Calculated properties

The P–H complex (P(Si)–H(i)) in beta-Si3N4 (charge -1, spin 1/2, about C1 symmetry, nucleus: N with 2 Si at 1.74 Å and 1 P at 1.76 Å, 1.76 Å from the atom with the most spin) was studied in HSE (remark: this charge is never the stable one), where its isotropic ¹⁴N hfcc equals 0.97 MHz, its b(¹⁴N) in A∥ = a + 2b equals 2.64 MHz, its quadrupolar coupling constant C_Q for nitrogen-14 equals -2.85 MHz, its EFG asymmetry (V_xx − V_yy)/V_zz equals 0.55, its spin density integrated over the atom's Voronoi cell equals 0.057 electrons and its s-projected spin magnetization within the atom's PAW sphere equals 0.001 electrons.